Computed values

LDA gives TaNb2In (P2/m) (1 + 1 superlattice) (remark: doubtful: it includes the strain energy of another functional's geometry) an E_f of 0.24 eV per atom.
SG4 predicts that LaZrP2 (R-3m) has an E_f of -1.51 eV per atom.
r²SCAN predicts that L12 Co3Ta has an E_f of -0.07 eV per atom.
HSE predicts that PdAg2Au2 (Pmmm) (1 + 1 superlattice) (remark: doubtful: it includes the strain energy of another functional's geometry) has an E_f of -0.11 eV per atom.
PET-OMat-S (machine-learned potential) predicts that tetragonal Al2Co3Fe (P4/mmm) has an E_f of -0.41 eV per atom.
SevenNet-l3i5 (machine-learned potential) gives monoclinic Al2Sn3Sr2 (C2/m) an E_f of -0.34 eV per atom.
HSE predicts that CuAl2-type NiTa2 (remark: doubtful: it includes the strain energy of another functional's geometry) has an E_f of -0.21 eV per atom.
vdW-DF2 predicts that Cr2TiTe2Se2 (P21/m) (2 + 2 superlattice) (remark: doubtful: it includes the strain energy of another functional's geometry) has an E_f of -0.43 eV per atom.
RPA@r2SCAN gives tetragonal Ni2Ta (I4/mmm) an E_f of -0.29 eV per atom.
BEEF-vdW predicts that Mn6CoNi (P-6m2) (2 + 2 superlattice) (remark: doubtful: it includes the strain energy of another functional's geometry) has an E_f of 0.08 eV per atom.
GGA-PBEsol predicts that tetragonal Mn2Ni2Pt (P4/n) ((2,2) superlattice) has an E_f of -0.06 eV per atom.
GGA-PBEsol predicts that VCrB2 (C2/m) (4 + 4 superlattice) has an E_f of -0.74 eV per atom.
r²SCAN predicts that orthorhombic Ca2CdS4Zn (Pmm2) has an E_f of -1.45 eV per atom.
MACE-MPA-0 (machine-learned potential) gives Ba2Sr3Pt (Immm) an E_f of -0.35 eV per atom.
OFR2 predicts that orthorhombic Al2CoFe2Ga2 (Cmm2) ((2,2) superlattice) (remark: doubtful: it includes the strain energy of another functional's geometry) has an E_f of -0.24 eV per atom.
MS-PBEl predicts that Hf2Ti2PdCu (Cmmm) (1 + 1 superlattice) (remark: doubtful: it includes the strain energy of another functional's geometry) has an E_f of -0.32 eV per atom.
HSE gives MoSi2-type Au2Al (I4/mmm) an E_f of -0.33 eV per atom. As measured, Au2Al (phase not stated) has a formation enthalpy of -25 kcal/mol, or -0.361 eV/atom (298 K).
PET-OMat-S (machine-learned potential) predicts that tetragonal AlLaMgY (P4mm) has an E_f of -0.26 eV per atom.
r²SCAN gives monoclinic AgAs2CuS2 (P21/c) ((2,2) superlattice) an E_f of -0.18 eV per atom.
AM05 gives trigonal AlBaHSn (P3m1) (remark: doubtful: it includes the strain energy of another functional's geometry) an E_f of -0.56 eV per atom.
r²SCAN predicts that tetragonal AgGaS2 (silver thiogallate) (P-4m2) has an E_f of -0.62 eV per atom. In experiments on AgGaS2 (I-42d), the formation enthalpy is -302.8 kJ/mol (298 K, EMF).
LDA predicts that tetragonal Cu3FeS2Se2 (P-42m) ((2,2) superlattice) has an E_f of -0.28 eV per atom.
r²SCAN gives rhombohedral AsCsCu3KPRb (R3m) ((1,1) superlattice) an E_f of -0.35 eV per atom.
r²SCAN predicts that tetragonal GePd2Pt2Si (P4mm) ((1,1) superlattice) has an E_f of -0.57 eV per atom.